First-principles data

At the r2SCAN+rVV10 level, Ge<sub>2</sub>Ga<sub>2</sub>Te<sub>5</sub> (#164) (+1.2% biaxial strain in the (0001) plane) (remark: doubtful: the k-mesh, or the interpolation on it, may be too coarse) shows an average DOS within approximately ±0.2 eV of the Fermi level of 0.306 states/eV per atom.

At the LDA level, In (Im-3m) shows an average DOS within approximately ±0.2 eV of the Fermi level of 0.439 states/eV per atom and an average Fermi velocity of 15.74 10⁵ m/s.

According to WC, a 2D sheet of VS<sub>2</sub> (vanadium disulfide) (remark: doubtful) has an average DOS within approximately ±0.2 eV of the Fermi level of 0.773 states/eV per atom and a maximum spin magnetic moment on a single atom of 0.000 Bohr magnetons.

At the PBE level, NaPb (Pm-3m) shows an average DOS within approximately ±0.2 eV of the Fermi level of 0.425 states/eV per atom and an average Fermi velocity of 11.80 10⁵ m/s.

According to PW91, A15 V3Si (Pm-3n) (-2% biaxial strain in the (001) plane) has an average DOS within approximately ±0.2 eV of the Fermi level of 1.312 states/eV per atom.

At the PBEsol level, TaNb<sub>3</sub>C<sub>2</sub>N<sub>2</sub> (#139) (-1.5% biaxial strain in the (001) plane) shows an average DOS within approximately ±0.2 eV of the Fermi level of 0.388 states/eV per atom and a mean in-plane normal stress in the tension-positive convention of -13.52 GPa.

According to WC, Hf2ZrTiN4 (Cmmm) (+5.4% shear strain between [001] and [010]) has an average DOS within approximately ±0.2 eV of the Fermi level of 0.358 states/eV per atom.

At the PBE+D3(BJ) level, HgSnSe<sub>3</sub> (#156) (+2.4% uniaxial strain along [11-20]) shows an average DOS within approximately ±0.2 eV of the Fermi level of 0.504 states/eV per atom, an energy difference ΔE with respect to the unstrained lattice of 1.958 meV per atom and an applied uniaxial stress (σ > 0 for tension) of 1.040 GPa.